Computed values

pseudomorphic Re on bare WC(0001), ending in W was studied in rev-vdW-DF2 (remark: the same calculation in r2SCAN+rVV10 missed its lab check on wetting), where its energy per atom to add ML 3, referenced to strain-free bulk metal equals 0.28 eV.
epitaxial Ni strained to the in-plane lattice of Al(110) was studied in RPBE (remark: the same calculation in r2SCAN+rVV10 missed its lab check on wetting; two layers have merged into one denser, buckled layer; includes a change of the substrate itself; a form with a torn or sheared substrate is lower), where its energy per atom to add ML 3, referenced to strain-free bulk metal equals -0.27 eV and its energy to add 3 monolayers together from the unstrained bulk metal, per cell with one atom in each equals -0.23 eV.
a coherently strained Ni film on bare cubic TaN(100) was studied in rev-vdW-DF2 (remark: the same calculation in r2SCAN+rVV10 missed its lab check on wetting; includes a change of the substrate itself; a soft, vacancy-free slab, unlike the real crystal; the slab's layers can slide, which moves energies by 0.2 eV), where its energy per atom to add ML 3, referenced to strain-free bulk metal equals 0.05 eV.
epitaxial V strained to the in-plane lattice of Cu(110) was studied in GGA-PBEsol (remark: the same calculation in r2SCAN+rVV10 missed its lab check on wetting; a layer relaxed to another structure in this method), where its energy per atom to add ML 3, referenced to strain-free bulk metal equals 0.18 eV.
Within rev-vdW-DF2, epitaxial Co strained to the in-plane lattice of Al(100) (remark: the same calculation in r2SCAN+rVV10 missed its lab check on wetting) is found to have an energy per atom to add ML 3, referenced to strain-free bulk metal of 0.06 eV.
epitaxial Al strained to the in-plane lattice of Mo(110) was studied in RPBE (remark: the same calculation in r2SCAN+rVV10 missed its lab check on wetting; a layer relaxed to another structure in this method), where its energy per atom to add ML 3, referenced to strain-free bulk metal equals 0.05 eV.
a coherently strained Mo film on bare cubic TaN(100) was studied in r²SCAN+rVV10 (remark: this method missed its lab check on wetting; includes a change of the substrate itself; a soft, vacancy-free slab, unlike the real crystal; the slab's layers can slide, which moves energies by 0.2 eV), where its energy per atom to add ML 3, referenced to strain-free bulk metal equals 0.14 eV.
pseudomorphic Pb on Zr(0001) was studied in rev-vdW-DF2 (remark: the same calculation in r2SCAN+rVV10 missed its lab check on wetting; the program warned about an electronic state; a layer relaxed to another structure in this method), where its energy per atom to add ML 3, referenced to strain-free bulk metal equals 0.11 eV.
a coherently strained Al film on bare cubic TaN(100) was studied in rev-vdW-DF2 (remark: the same calculation in r2SCAN+rVV10 missed its lab check on wetting; includes a change of the substrate itself; a form with a torn or sheared substrate is lower; a soft, vacancy-free slab, unlike the real crystal; the slab's layers can slide, which moves energies by 0.2 eV), where its energy per atom to add ML 3, referenced to strain-free bulk metal equals 0.05 eV.
Within r²SCAN+rVV10, epitaxial Os strained to the in-plane lattice of Au(110) (remark: this method missed its lab check on wetting; two layers have merged into one denser, buckled layer) is found to have an energy per atom to add ML 3, referenced to strain-free bulk metal of 0.61 eV.
epitaxial Ta strained to the in-plane lattice of Pd(100) was studied in r²SCAN+rVV10 (remark: this method missed its lab check on wetting; the program warned about an electronic state; the slab's magnetism may be an artefact), where its energy per atom to add ML 3, referenced to strain-free bulk metal equals 0.32 eV.
Within r²SCAN+rVV10, a coherently strained W film on bare cubic TaN(100) (remark: this method missed its lab check on wetting; includes a change of the substrate itself; a soft, vacancy-free slab, unlike the real crystal; the slab's layers can slide, which moves energies by 0.2 eV) is found to have an energy per atom to add ML 3, referenced to strain-free bulk metal of 0.21 eV.